Task: estimate the PBEsol ΔSCF on HSE06 geometries result for a Ga atom (bonded to 4 N at 1.94 to 1.96 Å; 3.4 Å from the defect's centre; 1.6 Å into the Al0.25Ga0.75N from the interface at the Ga face (0001) of GaN) at interstitial H (charge +1; 2.7 Å into the Al0.25Ga0.75N from the interface at the Ga face (0001) of GaN) in a stack of Al0.25Ga0.75N grown pseudomorphically on GaN(0001) (remark: atoms' shifts narrowly missed their lab check; one small model of the interface; the alloy is an ordered stand-in; includes this model's interface dipole).
Answer: core-level Ga 2p binding-energy shift (relative to the mean line inside the GaN without the defect) 0.40 eV, initial-state part of the Ga 2p shift (relative to the mean line inside the GaN without the defect) 0.37 eV and final-state (screening) part of the Ga 2p shift (relative to the mean line inside the GaN without the defect) 0.03 eV

Q: What does r²SCAN on r²SCAN+rVV10 geometries give for a surface Ru atom (bonded to H, 6 Al and 4 Ru, and to C and Ru of the adsorbate; 0.1 Å above the adsorbate-free surface's top heavy atom) beside intact adsorbed Ru(EtCp)2 on clean RuAl(110) (at a coverage of 1.00/nm²) (remark: partly dissociated, with a bond stretched by over 18%; at best metastable, as a reacted form is lower)?
A: The Bader charge of Ru (ground state) is -1.44 e and the Bader charge of Ru (with the core hole, counting its charge) is -1.33 e.